Computed values

amorphous InGaZnO4, O atom (bonded to 2 In and 1 Ga; 3.59 Å from the defect) at an O vacancy holding one H (charge +1; as H on metal; the missing O was bonded to 2 Ga and 2 Zn; nearest metals Zn at 1.7 Å, Ga at 1.7 Å, Ga at 2.3 Å, Zn at 2.6 Å and Zn at 3.6 Å); r²SCAN (remark: such values missed their lab check; a learned potential made the glass); oxygen-17 quadrupolar coupling C_Q 3.33 MHz; electric field gradient asymmetry parameter 0.71
non-crystalline In–Ga–Zn oxide with [In]:[Ga]:[Zn] = 5:1:6, O atom (bonded to 2 In and 2 Zn; 3.18 Å from the defect) at an O vacancy holding one H (charge +1; as H on metal; the missing O was bonded to 1 In, 1 Ga and 2 Zn; nearest metals Zn at 1.9 Å, In at 2.0 Å, Ga at 2.9 Å, Zn at 3.5 Å and Zn at 3.6 Å); r²SCAN (remark: such values missed their lab check; a learned potential made the glass; includes a lasting rearrangement of the glass; the sign means little, as η is near 1); oxygen-17 quadrupolar coupling C_Q -1.41 MHz; electric field gradient asymmetry parameter 0.91
amorphous oxide of Ga and Zn in the atomic ratio 5:1, O atom (bonded to 3 Ga at 1.84 to 1.92 Å), quenched, defect-free, sample ID 1; r²SCAN (remark: such values missed their lab check; a learned potential made the glass); oxygen-17 quadrupolar coupling C_Q 4.84 MHz; electric field gradient asymmetry parameter 0.55
amorphous In-Ga-Zn oxide (In:Ga:Zn = 3:1:2), O atom (bonded to 1 In, 1 Ga and 2 Zn; 2.99 Å from the defect) at an O vacancy holding one H (charge +1; as H on metal; the missing O was bonded to 2 In and 2 Zn; nearest metals Zn at 1.9 Å, In at 2.1 Å, In at 2.9 Å, Zn at 3.1 Å and Ga at 3.1 Å); LAK on r²SCAN geometries (remark: such values missed their lab check; a learned potential made the glass); oxygen-17 quadrupolar coupling C_Q 2.69 MHz
non-crystalline In–Ga–Zn oxide with [In]:[Ga]:[Zn] = 2:2:1, O atom (bonded to 4 In; 2.64 Å from the defect) at interstitial H (charge +1; as a hydroxyl; nearest metals In at 2.3 Å, In at 2.6 Å, In at 2.7 Å, In at 2.7 Å and Ga at 3.0 Å); r²SCAN (remark: such values missed their lab check; a learned potential made the glass; includes a lasting rearrangement of the glass); oxygen-17 quadrupolar coupling C_Q -1.24 MHz; electric field gradient asymmetry parameter 0.69
amorphous oxide of In and Ga in the atomic ratio 1:2, O atom (bonded to 1 In and 2 Ga; 1.80 Å from the defect) at interstitial H (charge +1; as a hydroxyl; nearest metals Ga at 2.3 Å, In at 2.5 Å, In at 2.5 Å, Ga at 2.7 Å and Ga at 2.9 Å); r²SCAN (remark: such values missed their lab check; a learned potential made the glass); oxygen-17 quadrupolar coupling C_Q -4.60 MHz; electric field gradient asymmetry parameter 0.57
amorphous Ga2O3, O atom (neighbours Ga at 1.84 Å (which has 4 O), Ga at 1.87 Å (4 O), Ga at 2.08 Å (5 O); 3.33 Å from the defect) at an O vacancy (charge +2; the missing O was bonded to 3 Ga; nearest metals Ga at 2.2 Å, Ga at 2.3 Å, Ga at 2.7 Å, Ga at 3.3 Å and Ga at 3.8 Å); LAK on r²SCAN geometries (remark: such values missed their lab check; a learned potential made the glass); oxygen-17 quadrupolar coupling C_Q 5.02 MHz; electric field gradient asymmetry parameter 0.43
non-crystalline In–Ga–Zn oxide with [In]:[Ga]:[Zn] = 1:3:6, O atom (bonded to 1 In, 1 Ga and 1 Zn; 1.67 Å from the defect) at interstitial H (charge -1; as a hydroxyl; nearest metals Ga at 2.4 Å, Zn at 2.6 Å, In at 2.7 Å, In at 2.7 Å and Zn at 3.0 Å); r²SCAN (remark: such values missed their lab check; a learned potential made the glass; metals trap two of the electrons, and in HSE06 such forms are almost never as stable as charge +1); oxygen-17 quadrupolar coupling C_Q -4.68 MHz; electric field gradient asymmetry parameter 0.63
non-crystalline In–Ga–Zn oxide with [In]:[Ga]:[Zn] = 2:1:1, O atom (bonded to 3 In; 3.27 Å from the defect) at an O vacancy holding one H (charge +1; as H on metal; the missing O was bonded to 1 In, 1 Ga and 1 Zn; nearest metals Ga at 1.8 Å, In at 2.3 Å, Zn at 2.6 Å, Ga at 3.3 Å and Zn at 3.5 Å); HSE06 on r²SCAN geometries (remark: such values missed their lab check; a learned potential made the glass); oxygen-17 quadrupolar coupling C_Q 4.78 MHz
non-crystalline In–Ga–Zn oxide with [In]:[Ga]:[Zn] = 2:1:3, O atom (bonded to 1 In, 1 Ga and 2 Zn at 1.88 to 2.17 Å), quenched, defect-free, sample ID 2; LAK on r²SCAN geometries (remark: such values missed their lab check; a learned potential made the glass); oxygen-17 quadrupolar coupling C_Q -3.89 MHz
non-crystalline In–Ga–Zn oxide with [In]:[Ga]:[Zn] = 10:1:1, O atom (bonded to 3 In; to 4 In without the defect; 1.88 Å from the defect) at interstitial H (charge -1; as a hydroxyl; nearest metals In at 2.4 Å, In at 2.5 Å, In at 2.6 Å, In at 2.9 Å and In at 3.1 Å); HSE06 on r²SCAN geometries (remark: such values missed their lab check; a learned potential made the glass; it may ionize in a larger cell; metals trap two of the electrons, and in HSE06 such forms are almost never as stable as charge +1); oxygen-17 quadrupolar coupling C_Q 1.94 MHz